DFT results

Compound, Symmetry, Theory, Energy separation ΔE to the next valence band [eV]
cubic ordered CsBa0.25Ca0.75F3, "Im-3m, no. 229", DFT-r2SCAN, 0.00
monoclinic ScLaRb2S4, "P2/m, no. 10", r²SCAN+rVV10, 0.01
trigonal ordered Cs0.5Rb0.5TlTe, "P-3m1, no. 164", r²SCAN+rVV10, 0.00
Rb6O2BrCl, Cmmm, r²SCAN+rVV10, 0.00
Y(TeO3)F, P21/m, DFT-r2SCAN, 0.00
CaBi2O4, R3m, DFT-r2SCAN, 0.32
C4H22Cl3O10Pr, P-1, r²SCAN+rVV10, 0.11
monoclinic ScCl3·6H2O, "P21/c, no. 14", r²SCAN+rVV10, 0.00
monoclinic VScO4, "P2/c, no. 13", DFT-r2SCAN, 0.11
tetragonal AcBa2RbF8, "I-4m2, no. 119", DFT-r2SCAN, 0.00
orthorhombic RhSrH5, "Pbcm, no. 57", DFT-r2SCAN, 0.00
hexagonal AgCaAs, "P63mc, no. 186", DFT-r2SCAN, 0.00